{"compound": "triclinic ordered NbOBr1.5Cl0.5", "space_group": "P1", "method": "an independent-particle absorption spectrum (r2SCAN+D4, shifted to HSE06's gap)", "remark": "by direct transitions alone, 0.29 eV above the indirect gap", "photon energy at which absorption reaches 1 per μm [eV]": 2.10}
{"compound": "monoclinic BaSn4O8B2", "space_group": "C2/c", "method": "r2SCAN with independent particles and HSE06's gap, where absorption reaches 1 per μm", "remark": "1.08 eV above the gap", "photon energy at which absorption reaches 1 per μm [eV]": 2.93}
{"compound": "tetragonal AuNaF4", "space_group": "I4/mcm", "system": "gap: HSE06, wavelength: 589, thickness: 500", "method": "r2SCAN with independent particles and HSE06's gap, where absorption reaches 1 per μm", "remark": "0.36 eV above the gap", "photon energy at which absorption reaches 1 per μm [eV]": 4.60}
{"compound": "triclinic SrSb2O2S2", "space_group": "P-1", "method": "r2SCAN+rVV10 with independent particles and HSE06's gap, where absorption reaches 1 per μm", "remark": "by direct transitions alone, 0.16 eV above the indirect gap", "photon energy at which absorption reaches 1 per μm [eV]": 1.98}
{"compound": "tetragonal Pt4Th3Sb4", "space_group": "I-42m", "method": "r2SCAN+rVV10 with independent particles and r2SCAN+rVV10's gap, where absorption reaches 1 per μm", "remark": "by direct transitions alone, 0.32 eV above the indirect gap", "photon energy at which absorption reaches 1 per μm [eV]": 0.84}
{"compound": "rhombohedral TlNa3F6", "space_group": "R3", "system": "gap: own, wavelength: 589, thickness: 500", "method": "r2SCAN with independent particles and r2SCAN's gap, where absorption reaches 1 per μm", "photon energy at which absorption reaches 1 per μm [eV]": 4.59}
{"compound": "orthorhombic Li2NaH3", "space_group": "Immm", "system": "gap: HSE06, wavelength: 589, thickness: 500", "method": "r2SCAN with independent particles and HSE06's gap, where absorption reaches 1 per μm", "remark": "by direct transitions alone, 0.96 eV above the indirect gap", "photon energy at which absorption reaches 1 per μm [eV]": 4.40}
{"compound": "orthorhombic LiK2As", "space_group": "Cmcm", "method": "r2SCAN+rVV10 with independent particles and r2SCAN+rVV10's gap, where absorption reaches 1 per μm", "remark": "by direct transitions alone, 0.28 eV above the indirect gap", "photon energy at which absorption reaches 1 per μm [eV]": 1.44}
{"compound": "β-Sn2P2O7", "method": "r2SCAN with independent particles and HSE06's gap, where absorption reaches 1 per μm", "remark": "by direct transitions alone, 0.34 eV above the indirect gap", "photon energy at which absorption reaches 1 per μm [eV]": 4.79}
{"compound": "monoclinic ordered BiI0.5Cl0.5", "space_group": "C2/m", "system": "gap: HSE06, wavelength: 589, thickness: 500", "method": "r2SCAN+rVV10 with independent particles and HSE06's gap, where absorption reaches 1 per μm", "photon energy at which absorption reaches 1 per μm [eV]": 1.26}
{"compound": "orthorhombic SnNa2O2", "space_group": "Pbca", "method": "r2SCAN+rVV10 with independent particles and HSE06's gap, where absorption reaches 1 per μm", "remark": "by direct transitions alone, 0.33 eV above the indirect gap", "photon energy at which absorption reaches 1 per μm [eV]": 3.08}
{"compound": "monoclinic SnHg3F6", "space_group": "C2/m", "method": "r2SCAN with independent particles and HSE06's gap, where absorption reaches 1 per μm", "remark": "by direct transitions alone, 0.36 eV above the indirect gap", "photon energy at which absorption reaches 1 per μm [eV]": 3.18}
{"compound": "monoclinic HfThO4", "space_group": "C2/c", "method": "an independent-particle absorption spectrum (r2SCAN, shifted to HSE06's gap)", "remark": "by direct transitions alone, 0.13 eV above the indirect gap", "photon energy at which absorption reaches 1 per μm [eV]": 6.59}
{"compound": "cubic AlSrLi3Te4", "space_group": "P-43m", "method": "r2SCAN with independent particles and HSE06's gap, where absorption reaches 1 per μm", "remark": "0.39 eV above the gap", "photon energy at which absorption reaches 1 per μm [eV]": 3.16}
{"compound": "rhombohedral Al3LuO6", "space_group": "R3", "method": "an independent-particle absorption spectrum (r2SCAN, shifted to HSE06's gap)", "remark": "by direct transitions alone, 0.11 eV above the indirect gap", "photon energy at which absorption reaches 1 per μm [eV]": 7.08}
{"compound": "trigonal GeSbTe2I", "space_group": "P-3m1", "method": "r2SCAN+D4 with independent particles and r2SCAN+D4's gap, where absorption reaches 1 per μm", "remark": "by direct transitions alone, 0.05 eV above the indirect gap", "photon energy at which absorption reaches 1 per μm [eV]": 0.86}